{"formula": "W7Co6", "sg": "R-3m", "xc": "vdW-DF3-opt1", "average DOS within approximately ±0.4 eV of the Fermi level [states/eV per atom]": 0.900}
{"formula": "Ga1 Ir1 Y1", "sg": "Pnma, no. 62", "case": "(001) slab, thickness t = 3.8 Å", "xc": "LDA", "electron work function [eV]": 2.59}
{"formula": "CdO", "sg": "P63/mmc", "case": "(10-11) surface, 8.2 Å film", "xc": "LDA", "calculated band gap Eg [eV]": 0.38, "measured": "bulk CdO (Fm-3m): optical gap = 2.5 eV (direct)"}
{"formula": "Ga1 Pt1 Sc1", "sg": "P-6m2, no. 187", "case": "neutral boron interstitial defect (B_i), 36 atoms per supercell", "xc": "r2SCAN", "remark": "doubtful: the cells may differ in a second way, such as a distortion that only some of them made, so their differences needn't come from the stated change", "maximum host-atom displacement Δr_max [angstrom]": 0.332}
{"formula": "Nb2 Ta5", "sg": "I4/mmm, no. 139", "case": "(001) slab, thickness t = 11.5 Å", "xc": "HSE06", "average DOS within approximately ±0.2 eV of the Fermi level [states/eV per atom]": 0.796}
{"formula": "Fe4 Ni1 Pd2 Pt2", "sg": "C2/m, no. 12", "case": "(100) slab, thickness t = 21.5 Å", "xc": "r2SCAN", "surface energy γ [J/m2]": 2.04}
{"formula": "Cu3 O5 Sr2", "sg": "Cmmm, no. 65", "case": "(100) slab, thickness t = 3.9 Å", "xc": "HISS", "remark": "doubtful: it includes the strain energy of another functional's geometry", "surface energy γ [J/m2]": 0.99}
{"formula": "Al3 Co3 Hf2 Ru3 Zr1", "sg": "Imm2, no. 44", "xc": "PET-OMat-S (machine-learned potential)", "ΔEf [eV per atom]": -0.66}
{"formula": "In1 Sn3", "sg": "I4/mmm, no. 139", "case": "(100) slab, thickness t = 9.3 Å", "xc": "HISS", "calculated band gap Eg [eV]": 0.00}
{"formula": "Ni6 Rh1 W1", "sg": "I4/mmm, no. 139", "case": "(100) slab, thickness t = 3.6 Å", "xc": "LDA", "magnetic moment [Bohr magnetons per atom]": 0.08}
{"formula": "Ca6 Sn1 Zn5", "sg": "Immm, no. 71", "xc": "PET-MAD-S 1.6 (machine-learned potential)", "mean atomic volume [Å³ per atom]": 25.1}
{"formula": "Zr3Co2Cu3", "sg": "P-62m", "case": "(10-10) surface, 17.0 Å film", "xc": "HSEsol", "average DOS within approximately ±0.2 eV of the Fermi level [states/eV per atom]": 0.613}
{"formula": "Au6 Mn2 Pd3", "sg": "C2/m, no. 12", "xc": "r2SCAN-L", "remark": "doubtful: it includes the strain energy of another functional's geometry", "ΔEf [eV per atom]": -0.18}
{"formula": "Cd1 Ge1 In2 N4", "sg": "I-42m, no. 121", "case": "neutral cadmium vacancy defect (Vac_Cd), 32 atoms per supercell", "xc": "r2SCAN", "mean outward displacement of first-shell atoms from the defect site [angstrom]": 0.157, "maximum host-atom displacement Δr_max [angstrom]": 0.157}
{"formula": "Al5 Ni4 Ti1", "sg": "P4/mmm, no. 123", "case": "(110) slab, thickness t = 8.0 Å", "xc": "LDA", "average DOS within approximately ±0.2 eV of the Fermi level [states/eV per atom]": 0.586}
{"formula": "Ga1 Hf2 Si1 Zr2", "sg": "C2, no. 5", "xc": "r2SCAN", "bulk elastic modulus [GPa]": 127}
{"formula": "wolframite-type nickel(II) molybdate", "case": "(001) slab, thickness t = 9.7 Å", "xc": "PBEsol", "remark": "not the ground state", "magnetic moment [Bohr magnetons per atom]": 0.33}
{"formula": "Co2Ge (dicobalt germanide)", "sg": "P4/nmm, no. 129", "case": "aluminum-for-germanium substitution (Al_Ge), sublattice concentration 1/8", "xc": "PBEsol", "substitutional energy [eV]": 0.11}
{"formula": "SrTeO4 (strontium tellurate)", "sg": "P2/c, no. 13", "case": "(010) slab, thickness t = 12.1 Å", "xc": "TPSS", "electron affinity (EA) [eV]": 3.06}
{"formula": "As3 Ca2 Pd6", "sg": "P31m, no. 157", "xc": "PBEsol", "average DOS within approximately ±0.4 eV of the Fermi level [states/eV per atom]": 0.361}
{"formula": "F1 La1 P1 Rh1", "sg": "P4/nmm, no. 129", "case": "(100) slab, thickness t = 7.8 Å", "xc": "PBEsol+DMFT", "largest paramagnetic-state d-shell local moment at long times [μ_B]": 0.072, "maximum instantaneous local moment of a d shell [μ_B]": 1.204, "quasiparticle mass enhancement": 1.052}
{"formula": "Al2 Rh3 W1", "sg": "P4/mmm, no. 123", "xc": "HSEsol", "calculated band gap Eg [eV]": 0.00}
{"formula": "SrAu2Ga", "sg": "P63/mmc", "case": "Pt substituting for Au, 1 in 16", "xc": "r2SCAN", "unit-cell edge length a [angstrom]": 4.511, "unit-cell edge length c [angstrom]": 10.66, "⟨d⟩ from the doped site to its 10 NNs [angstrom]": 2.942, "relative change in mean atomic volume [%]": -0.320}
{"formula": "chalcopyrite cadmium tin diphosphide", "case": "bismuth-for-cadmium substitution (Bi_Cd), sublattice concentration 1/8", "xc": "PET-OMAD-S (machine-learned potential)", "substitutional energy [eV]": 1.43}
{"formula": "Mn1 Se4 Yb2", "sg": "I41/amd, no. 141", "case": "chromium-for-manganese substitution (Cr_Mn), sublattice concentration 1/4", "xc": "PBEsol", "unit-cell edge length a [angstrom]": 7.947, "unit-cell edge length c [angstrom]": 11.27, "⟨d⟩ from the doped site to its 4 NNs [angstrom]": 2.346, "relative change in mean atomic volume [%]": -0.222}
{"formula": "TaNb2Mo3", "sg": "Amm2", "xc": "PBEsol", "remark": "without LO-TO splitting", "highest optical phonon frequency at Γ [cm-1]": 256}
{"formula": "Cu2 Mg1 Sc1", "case": "(10-10) surface slab, film thickness ~11 Å, plane indexed on the ordered lattice, Pd replacing the outermost Cu atoms", "xc": "HSE06", "average DOS within approximately ±0.2 eV of the Fermi level [states/eV per atom]": 0.497}
{"formula": "Ca1 In1 Zn1", "sg": "P-62m, no. 189", "case": "(10-10) slab, thickness t = 18.8 Å", "xc": "r2SCAN+rVV10", "calculated band gap Eg [eV]": 0.00}
{"formula": "InAlBSb3", "sg": "Imm2", "xc": "LDA", "average DOS within approximately ±0.4 eV of the Fermi level [states/eV per atom]": 0.093}
{"formula": "Ba1 S2 Se1 Y2", "sg": "C2/m, no. 12", "xc": "SevenNet-l3i5 (machine-learned potential)", "bulk elastic modulus [GPa]": 65}
{"formula": "CuIrIn4", "sg": "P4/mmm", "xc": "HSE06", "calculated band gap Eg [eV]": 0.00}
{"formula": "La1 N1 Ni1", "sg": "P42/mmc, no. 131", "case": "chlorine-for-nitrogen substitution (Cl_N), sublattice concentration 1/8", "xc": "PBEsol", "substitutional energy [eV]": 1.38}